Computed values

* interstitial H near the interface of nitrided SiO2 on Si(110), distance to interface 1 = 0.5 Å, in a-SiO$_2$, CN(N) = 1 at q = +1, CN(Si) = 1 at q = -1: HSE06 (remark: one site in one model; a metastable level; the H stays a proton, with its electrons on the stack's own atoms; this method missed its lab check) ε(0/-1) − E$_{VBM}$, Si 1.01 eV, energy from the 0/-1 defect level up to the conduction band minimum of silicon 0.12 eV, 0/-1 CTL referenced to the VBM of amorphous SiO$_2$ 4.50 eV, trap depth below the conduction band of amorphous SiO$_2$, 0/-1 transition 2.98 eV
* amorphous In-Zn oxide (In:Zn = 5:1), O atom (bonded to 4 In; 3.36 Å from the defect) at an O vacancy (charge +2; the missing O was bonded to 3 In; nearest metals In at 2.3 Å, In at 2.4 Å, In at 2.4 Å, In at 3.2 Å and In at 3.5 Å): r²SCAN (remark: such values missed their lab check; a learned potential made the glass) ¹⁷O quadrupole coupling constant (C_Q) 1.88 MHz, asymmetry parameter η of the electric field gradient tensor 0.33
* indium monophosphide, titanium substitutional on indium, spin magnetic moments of 0 and 1 μB in charge states +1 and 0, respectively: r²SCAN (remark: such values missed their lab check) reorganization energy in charge state +1, from the optimized geometry of charge state 0 0.14 eV, S (q = +1, from the q = 0 geometry) 5.7, effective vibrational quantum ħΩ at charge +1 along the generalized coordinate Q between charge states +1 and 0 23 meV, reorganization energy in charge state 0, from the optimized geometry of charge state +1 0.14 eV, S (q = 0, from the q = +1 geometry) 5.6, effective vibrational quantum ħΩ at charge 0 along the generalized coordinate Q between charge states +1 and 0 23 meV
* SiCl$_4$ adsorbate on a C54-type TiSi$_2$(111) slab with Si termination and 3.7 preadsorbed N(CH$_3$)$_2$ per nm², surface cell area 1.36 nm²: rev-vdW-DF2 net adsorbate charge (Bader partitioning of the electron density) -0.02 e, adsorbate-induced work function change 0.06 eV, wavenumber of the stiffest harmonic adsorbate mode 592 cm^-1
* 180° domain wall on the (010) plane of Pca2_1 Hf$_{0.833}$Y$_{0.083}$Nb$_{0.083}$O$_2$, tetragonal pattern uninterrupted at the wall, in-register polar layers, 216-site random-alloy model, one configuration only: r2SCAN on r2SCAN+rVV10 geometries (remark: not checked against measurements; a lower form on the path isn't counted) domain wall formation energy per unit area 325 mJ/m²
* hydroxylated hexagonal La$_2$O$_3$(0001) with a surface OH concentration of 10.0 × 10¹⁴ cm⁻², Cl atom (bonded to 2 La of the surface; accepting 3 H bonds from O) of reacted SiMe3Cl (split into C3H9Si (on O) and Cl (on La)), adsorption density 0.83 nm⁻²: PBEsol ΔSCF on r2SCAN+rVV10 geometries (remark: not checked against measurements; one of several forms of this termination; the surface is metastable, as it has a lower form; other products may be lower; a little less sure, as it converged slowly) Cl 2p3/2 binding energy shift relative to Cl bonded to Si in gas-phase trimethylchlorosilane -3.81 eV
* amorphous Ga-Zn oxide (Ga:Zn = 1:5), Zn atom (with a share of the trapped electrons; neighbours O at 1.89, 1.97 and 2.18 Å; nearest metal Zn at 2.40 Å; 2.2 Å from the defect) at an O vacancy holding one H (charge -1; as H on metal; the missing O was bonded to 1 Ga and 3 Zn; nearest metals Zn at 1.6 Å, Zn at 2.2 Å, Zn at 2.2 Å, Ga at 2.3 Å and Zn at 3.3 Å): LAK ΔSCF on r2SCAN geometries (remark: not checked against measurements; a learned potential made the glass; it may ionize in a larger cell; metals trap two of the electrons, and in HSE06 such forms are almost never as stable as charge +1; without the cell's charged background, about 0.2 eV higher per unit of positive charge) ΔBE(Zn 2p) relative to the Zn mean in the defect-free film -0.33 eV
* hafnium(III) nitride in Fm$\bar{3}$m, Sn solute, rich limits from the elemental reference phases or the onset of spontaneous vacancy formation, neglecting secondary compound phases: PBEsol on r2SCAN geometries (remark: the same calculation in r2SCAN missed its lab check) equilibrium activation energy for diffusion by the Hf vacancy mechanism, relative to its most stable site (Hf-rich limit) 5.91 eV, equilibrium E$_a$ for N-vacancy-assisted diffusion from the ground-state site, Hf-rich 4.21 eV, equilibrium E$_a$ for Hf-vacancy-assisted diffusion from the ground-state site, N-rich 4.01 eV, equilibrium activation energy for diffusion by the N vacancy mechanism, relative to its most stable site (N-rich limit) 9.90 eV
* SiCl$_4$* dissociating to SiCl$_3$* + Cl* on Co/Si-terminated CoSi(100) at 0.6 iPr-dad/nm², 1.56 nm² cell, iPr-dad: 1,4-diisopropyl-1,4-diazabutadiene: optB88-vdW//rev-vdW-DF2 (remark: the same calculation in rev-vdW-DF2 missed its lab check on clean surfaces' barriers; any barrier to entering the layer is left out; DFT didn't follow the whole path) apparent activation energy relative to the gas-phase reactant -0.51 eV
* monoclinic gallium sesquioxide, complex of a sulfur substitutional on oxygen and an oxygen monovacancy, at O sites with 3 Ga neighbors (average 1.91 Å) and 3 Ga neighbors (average 1.91 Å), spin moment 0 μB in the +2 charge state and 1 μB in the +1 charge state, with the +2 charge state in a metastable structure: HSE06 (remark: one charge is never the lowest (negative U); one vibration describes it poorly; from an extrapolated curve; such values missed their lab check) S (q = +1, from the q = +2 geometry) 77
* hydroxylated α-Al2O3(0001), with 15.3 bridging OH per nm², band of the C-C stretch of CH bonded to two C and Ru (mixed with the bend of CH bonded to two C and Ru; scissor of CH2 bonded to two C; one mode per cell) at the reacting site after the step Ru(chd)(CO)3 → Ru(chd)(CO)2* + CO (chd = 1,3-cyclohexadiene), 1.4 nm² cell: r2SCAN+rVV10 (remark: not checked against measurements; the product may have lower forms) I$_{IR}$ per cell (E ⊥ surface) 0.1 km/mol
* reaction Ni(iPr-dad)2* → Ni(CH3CH(CH3)NCHCHNC(CH3)CH3)(iPr-dad)* + H* on Al/Ni-terminated NiAl(110) precovered with 0.6 iPr-dad per nm², 1.64 nm² cell, iPr-dad: 1,4-diisopropyl-1,4-diazabutadiene: harmonic transition-state theory on RPBE//rev-vdW-DF2 (remark: may be too fast, as any rise to the separated fragments isn't counted; the reactant is unbound in this method, so this means little) log10(k$_f$/s⁻¹) at 200 °C -2.5, log10(k$_f$/s⁻¹) at 300 °C 0.0, log10(k$_f$/s⁻¹) at 400 °C 1.8
* reaction Cu(Cp)* → Cu(cyclo[CCHCHCHCH])* + H* on Al/Cu-terminated θ-CuAl2(101): harmonic transition-state theory on r2SCAN+rVV10//rev-vdW-DF2 (remark: the same calculation in rev-vdW-DF2 missed its lab check on barriers) log10(k$_f$/s⁻¹) at 200 °C -1.2, log10(k$_f$/s⁻¹) at 300 °C 1.3, log10(k$_f$/s⁻¹) at 400 °C 3.1, log10(k$_{rev}$/s⁻¹) at 300 °C, per site at unit coverages 5.1
* dinickel silicide in Pnma, vacancy-assisted titanium migration, substitutional on the Ni site, paired with a Ni vacancy, b < a < c setting, chemical potentials limited by the elemental phases or spontaneous vacancy formation, competing compounds neglected: optB86b-vdW on r2SCAN geometries (remark: the same calculation in r2SCAN missed its lab check; diffusion in real samples may be far faster) E$_a$ for diffusion, equilibrium c$_v$, Ni-rich 2.57 eV, E$_a$ for diffusion, equilibrium c$_v$, Si-rich 1.76 eV
* vanadium aluminium carbide in P6$_3$/mmc, manganese diffusing interstitially: r²SCAN Mn magnetic moment at the saddle point 2.76 μB, relaxation volume at the saddle point 14.7 Å3, closest Mn-Al contact in the saddle-point configuration 2.18 Å, closest Mn-V contact in the saddle-point configuration 2.58 Å
* amorphous In-Zn oxide (In:Zn = 1:5), O atom (bonded to 1 In and 2 Zn at 1.94 to 2.06 Å), defect-free, quenched sample 6: LAK on r2SCAN geometries (remark: such values missed their lab check; a learned potential made the glass) ¹⁷O quadrupole coupling constant (C_Q) 2.36 MHz